DFT results

HISS predicts that V_O near the SiO2/Si(001) interface (0.0 Å into the Si from interface 1, total charge +1, reaction: Si-H-Si → Si-Si + H on a nearby anion) (remark: one path at one site in one model; more than one step, with one saddle converged; not checked against measurements) has a forward activation energy of 1.71 eV and an ETS − EFS of 1.37 eV.